In the lab, Nb (Im-3m) shows a bulk modulus of 168 GPa (bcc, 293 K, adiabatic). With CHGNet 0.3.0 (machine-learned potential), we obtain for Nb (Im-3m) a B0 of 132 GPa.

With MACE-MPA-0 (machine-learned potential), we obtain for Pt3Pd4NiSi8 (Pm) a ΔEf of -0.6 eV atom⁻¹.